At the r2SCAN+rVV10 level, Cu2B2SeS3 (C2, no. 5) shows an average volume per atom of 15 Å³ per atom.